Formula	Symmetry	System	Functional	Maximum first-shell bond length around iridium [Å]	out-of-plane strain ε⊥ for the (010) orientation [%]
Ru3Ir	Pmm2	+0.75% biaxial strain in the (010) plane	r2SCAN meta-GGA	2.739	-0.402